Calculated properties

A substitutional sodium impurity at the calcium site in Cd2Ca (P63/mmc, No. 194) (1 out of 12) was studied in GGA-PBEsol, where its near-Fermi-level density of states (DOS, window half-width ≈ 0.4 eV) equals 0.455 states/eV per atom. Within r²SCAN, a (100) slab of CoRhSrSi2 (I-4m2, No. 119) (6.0 Å thick film) is found to have a calculated electronic band gap of 0.00 eV.